First-principles data

1. amorphous indium gallium zinc oxide with an atomic ratio of In:Ga:Zn = 4:1:1, O atom (neighbours In at 2.09 Å (which has 6 O), In at 2.10 Å (5 O), In at 2.11 Å (6 O)), defect-free, quenched sample 5, 1 eV broadening, energy scale calibrated to ZnO's measured peak: r²SCAN with a full core hole (remark: not checked against measurements; a learned potential made the glass) peak cross-section of the O K-edge absorption (1st of 2 peaks) 1.13 Mb, peak cross-section of the O K-edge absorption (2nd of 2 peaks) 0.77 Mb
2. CHC* → C2* + H* on the Al-terminated D0₂₃ ZrAl3(110) surface: harmonic transition-state theory on optB88-vdW//rev-vdW-DF2 (remark: the same calculation in rev-vdW-DF2 missed its lab check on barriers) log10 of the forward rate constant in s⁻¹ (200 °C) 5.4, log10 of the forward rate constant in s⁻¹ (300 °C) 6.8, log10 of the forward rate constant in s⁻¹ (400 °C) 7.8, log10 of the backward rate constant in s⁻¹ (300 °C, per site at unit coverages) 8.3
3. adsorbate-free Rh(111), band of the symmetric C-H stretch of CH3 bonded to Al (one mode per cell) at the reacting site after the step AlMe3 → AlMe2* + Me*, 1.0 nm² cell: rev-vdW-DF2 (remark: the product may have lower forms) mean length of the stretching bonds 1.103 Å
4. NiSi (nickel monosilicide) (Pnma), beryllium diffusion via vacancies, on Si's site, paired with a vacancy of Si, axes b < a < c, rich limits set by the pure elements or spontaneous vacancies, ignoring other compounds: r2SCAN (remark: this method missed its lab check; diffusion in real samples may be far faster) activation energy of diffusion with equilibrium vacancies (Ni-rich) 1.75 eV, activation energy of diffusion with equilibrium vacancies (Si-rich) 2.69 eV
5. gas-phase dissociation WCl5(NMe3)⁻ → WCl5⁻ + NMe3: ωB97M-V//ωB97X-D3(BJ) (remark: not checked against measurements) dissociation energy at 0 K 0.95 eV
6. gaseous MoO2(acac)I, acac: acetylacetonate: ωB97X-D3(BJ) dipole moment 7.92 D
7. IrF6 adsorbed on Si-terminated IrSi(011) (axes b < a < c) precovered with 7.6 CH3 per nm², 1.57 nm² cell: optB88-vdW//rev-vdW-DF2 (remark: the same calculation in rev-vdW-DF2 missed its lab check on clean surfaces; the layer rearranges into a higher form than its reference, and a lower one may exist) adsorption energy (negative if bound) -3.15 eV
8. gas-phase ligand exchange MoO2(acac)2 + SiH2Cl2 → MoO2(acac)Cl + SiH2ClOC(CH3)(CHC(CH3)(O)), acac: acetylacetonate: transition-state theory with Eckart tunneling on r²SCAN-D4//ωB97X-D3(BJ) (remark: not checked against measurements; part of the path wasn't followed, so the barrier may be higher) log10 of the rate constant in cm³ molecule⁻¹ s⁻¹ (100 °C, high-pressure limit) -28.1, log10 of the rate constant in cm³ molecule⁻¹ s⁻¹ (200 °C, high-pressure limit) -25.6, log10 of the rate constant in cm³ molecule⁻¹ s⁻¹ (300 °C, high-pressure limit) -23.9, log10 of the rate constant in cm³ molecule⁻¹ s⁻¹ (400 °C, high-pressure limit) -22.6
9. W diffusion along the Σ19 (116)[1-10] symmetric tilt grain boundary in bcc Mo: r2SCAN (remark: this method missed its lab check) activation energy including any defect formation (along [1-10]) 1.55 eV, activation energy including any defect formation (along [33-1]) 3.34 eV
10. zinc-blende GaP (F-43m), Pd on Ga's site, net spin 1 μB at charge -2 and 0 μB at charge -3: r2SCAN mass-weighted displacement ΔQ between the charge states (-2/-3) 2.03 amu^½ Å, largest displacement of an atom between the charge states (-2/-3) 0.08 Å
11. O vacancy with added N near the interface of orthorhombic HfO2(100) on amorphous SiO2, 0.3 Å into the orthorhombic HfO2 from interface 1: HISS (remark: one site in one model; a metastable level in HSE06; the defect moves or rebonds away from this site; includes a wider rearrangement of the stack; the same calculation in HSE06 missed its lab check) transition level above valence band of orthorhombic HfO2 (+5/+4) 2.73 eV, transition level above valence band of orthorhombic HfO2 (+4/+3) 2.68 eV, transition level above valence band of orthorhombic HfO2 (+3/+2) 2.81 eV
12. amorphous In-Zn oxide (In:Zn = 5:1), In atom (bonded to 5 O; 3.85 Å from the defect) at interstitial H (charge -1; as H on metal; nearest metals In at 1.7 Å, In at 1.8 Å, In at 2.7 Å, Zn at 3.4 Å and Zn at 3.6 Å): LAK on r²SCAN geometries (remark: such values missed their lab check, which had only other elements; a learned potential made the glass; usually not the lowest form at this charge) quadrupole coupling C_Q of ¹¹⁵In -180 MHz
13. aminated m-HfO2(001) surface with bridging NH2 and bridging OH coverages of 3.8 and 3.8 nm⁻², respectively, C atom (in C4F5; bonded to 2 F and C; C-F 1.32 to 1.33 Å, C-C 1.34 Å) of reacted hexafluorobutadiene (split into C4F5 (on O) and F (on Hf)), coverage 0.95 per nm²: HSE06 ΔSCF on r²SCAN+rVV10 geometries (remark: not checked against measurements; the surface is metastable, as it has a lower form; other products may be lower) core-level C 1s binding-energy shift (relative to C bonded to 2 F and C in gaseous C4F6) -2.94 eV
14. silanol-terminated SiO2 (α-cristobalite, (101) face) with 4.9 single ≡Si–OH sites per nm², O atom (in HIOSb; bonded to H and Sb; accepting an H bond from O, donating an H bond to O) of the adsorbed product of the step O-SbI2* + H2O → O-SbI(OH)* + HI (earlier: SbI3 binds at O-H and loses I as HI), coverage 0.61 per nm²: HSE06 ΔSCF on r²SCAN+rVV10 geometries (remark: not checked against measurements; the product may have lower forms; less sure, as electrons probably drifted into a level that the hole pulls down) core-level O 1s binding-energy shift (relative to O bonded to 2 H in gaseous H2O) -2.22 eV
15. ZnSe (F-43m) at a substitutional Br doping level of 3.4×10²⁰ cm⁻³ (Se-site dopant fraction x = 1.56%), periodic array of neutral dopants, at the undoped r2SCAN lattice, no spin-orbit coupling: TASK on r²SCAN geometries (remark: not checked against measurements) Fermi level above the conduction band edge (undoped host with as many electrons in jellium) 0.770 eV
16. amorphous Nb2O5, reaction Nb-O + H2 → Nb-H + H-O of one molecule with one Nb-O bond, lowest found in a search over such bonds: PBE0-D3(BJ) on r²SCAN+rVV10 geometries (remark: the same calculation in r2SCAN+rVV10 missed its lab check on reaction energies; a learned potential made the glass; the search is unsure in glasses with a metal; reducing the cations instead may be far more favourable; the attacked bond doesn't fully break) reaction energy (from the free gas and the empty glass, negative if favourable) -0.42 eV
17. theta-aluminum(III) oxide, hydrogen at an interstitial site paired with a hafnium dopant on an aluminum site, charge -1, Cs symmetry, local vibrational mode: the 2nd highest of 3: PBEsol at r²SCAN's lattice harmonic wavenumber (100-site cell, one k-point) 1424 cm-1
18. luzonite Ga0.75Al0.25As (P-43m), titanium at an interstitial site, an ordered alloy: HSE06 distance from the Ti atom to its nearest neighbour, Ga (charge +2) 2.67 Å, distance from the Ti atom to its nearest neighbour, Ga (charge +1) 2.62 Å
19. beta-gallium sesquioxide (C2/m), molybdenum dopant on a gallium site, on the Ga site with 4 O neighbours at a mean 1.84 Å, net spin 0 μB at charge +3 and 1 μB at charge +2, in a metastable form at charge +2: DD-r²SCAN (remark: such values missed their lab check) emission width at 0 K (electron capture at charge +3) 0.54 eV
20. CH2C(O)CHC(O)O + O → CHC(O)CHC(O)O + OH reaction with all species adsorbed on Pt(111): rev-vdW-DF2 C-H distance in the transition state (breaking bond) 1.46 Å, H-O distance in the transition state (forming bond) 1.16 Å, magnitude of the transition state's imaginary frequency (rigid slab) 1162 cm-1, net Bader charge on the adsorbate in the transition state -1.18 e, zero-point correction to the forward barrier -0.18 eV
21. low-density a-InGaZnO4 model with ρ = 4.75 g·cm⁻³, H atom (of a hydroxyl; nearest O at 0.972 and 2.32 Å; its O has Ga at 2.05 Å (which has 5 O), Zn at 2.15 Å (4 O), In at 2.33 Å (5 O)) at interstitial H (charge +1; as a hydroxyl; nearest metals Ga at 2.4 Å, Zn at 2.6 Å, In at 2.7 Å, Ga at 3.2 Å and Zn at 3.3 Å): HSE06 on r²SCAN geometries (remark: such values missed their lab check, which had only other elements; a learned potential made the glass; includes a lasting rearrangement of the glass) quadrupole coupling C_Q of ²H 0.284 MHz, field-gradient asymmetry η 0.03
22. amorphous indium gallium zinc oxide with an atomic ratio of In:Ga:Zn = 1:1:4, O atom (neighbours Zn at 1.88 Å (which has 3 O), Zn at 1.99 Å (4 O), In at 2.22 Å (5 O), In at 2.39 Å (6 O); 2.98 Å from the defect) at an O vacancy (charge +2; the missing O was bonded to 1 Ga and 2 Zn; nearest metals Zn at 2.1 Å, Zn at 2.3 Å, Ga at 2.9 Å, Zn at 3.1 Å and Zn at 3.2 Å): r2SCAN (remark: such values missed their lab check; a learned potential made the glass) quadrupole coupling C_Q of ¹⁷O 1.70 MHz, field-gradient asymmetry η 0.71
23. CH3CH2OH(ads) → CH2CH2OH(ads) + H(ads) on Ir(111) at a Cl precoverage of 7.8 nm⁻², 1.03 nm² cell: harmonic transition-state theory on r²SCAN+rVV10//rev-vdW-DF2 (remark: the same calculation in rev-vdW-DF2 missed its lab check on clean surfaces' barriers; the barrier may be too high, as the path starts above the reactants' lowest state; the search may have missed a lower arrangement of the layer) log10 of the reaction probability per collision from the gas (300 °C, if the layer doesn't block it) -9.3
24. Pca2₁ HfO2 with 12.5% Gd on cation sites, compensated by vacancies on 3.12% of O sites, (111) film at 0% biaxial strain, one quasi-random Hf28Gd4O62 cell, single domain, axis 1 the long one and 3 along the polarization as counted from fluorite: r2SCAN (remark: not checked against measurements) elastic constant C11 328 GPa, elastic constant C22 377 GPa, elastic constant C33 381 GPa, elastic constant C23 130 GPa, elastic constant C13 108 GPa, elastic constant C12 137 GPa